Calculated properties

formula	space group	method	result
B3O3N	R32	DFT-HSE06	theoretical bandgap energy 6.12 eV
Mg1 O2 Zn1	P-6m2, #187	DFT-r2SCAN	net magnetization 0.00 Bohr magnetons per atom